Simulation summary

| Crystal | Method | Remark | Terrace diffusion hop rate per path at 25 °C [s⁻¹] | Terrace diffusion hop rate per path at 100 °C [s⁻¹] | Terrace diffusion hop rate per path at 250 °C [s⁻¹] | Terrace diffusion hop rate per path at 400 °C [s⁻¹] |
|---|---|---|---|---|---|---|
| single hafnium adatom at the B-type step edge, with its triangular microfacet, on platinum (111) | transition-state theory on r2SCAN+rVV10 with PBEsol's prefactor | this method missed its lab check on barriers; the adatom is metastable, as it's lower once it enters or rearranges the surface; the slab's magnetism may be an artefact | 2.4e+09 | 9.6e+09 | 4.6e+10 | 1.1e+11 |